Mg3HgSe4 (space group Pmn2_1) (at 300 K) was studied in r2SCAN+rVV10, where its lattice thermal conductivity (a) equals 2.2 W/(m K), its lattice thermal conductivity (b) equals 1.8 W/(m K) and its lattice thermal conductivity (c) equals 2.5 W/(m K).